Simulation summary

At the HSE06+D3(BJ) level, 1T-vanadium disulfide shows a DOS within ~0.4 eV of EF of 0.056 states/eV per atom, a spin polarisation near the Fermi level of 42.47 % and a maximum spin magnetic moment on a single atom of 1.137 Bohr magnetons.

At the GGA-PBEsol level, neutral V_Mo (site 2 of 3) in ordered W0.125Mo0.875 (R-3m) (32-atom cell) (remark: doubtful) shows a DOS within ~0.4 eV of EF of 0.602 states/eV per atom.

At the HSEsol level, Ti3W5 (C2/m) shows a DOS within ~0.4 eV of EF of 0.709 states/eV per atom.

At the HSEsol level, neutral V_Zr in Zr6NO (R-3) (32-atom cell) shows a DOS within ~0.4 eV of EF of 0.527 states/eV per atom.

According to MS0, neutral O_i in potassium molybdenum sulfide KMo6S8 (R-3) (30-atom cell) has a DOS within ~0.4 eV of EF of 0.463 states/eV per atom.

According to GGA-PBEsol, Be substituting for Cr in AlB2-type CrB2 (P6/mmm) (1 in 8) (remark: doubtful) has a DOS within ~0.4 eV of EF of 0.607 states/eV per atom, a spin polarisation near the Fermi level of 11.70 %, a net magnetic moment of the simulation cell (spin only) of 0.561 Bohr magnetons and a maximum spin magnetic moment on a single atom of 1.051 Bohr magnetons.

At the r2SCAN meta-GGA level, Hf_Ti (6-fold site) in titanium copper antimonide Ti5CuSb2 (I4/mcm) (10% Hf) shows a DOS within ~0.4 eV of EF of 1.056 states/eV per atom.

According to r2SCAN meta-GGA, K_Sr in Sr2Ag3AlSn4 intermetallic (C222) (1 in 6) has a DOS within ~0.4 eV of EF of 0.258 states/eV per atom.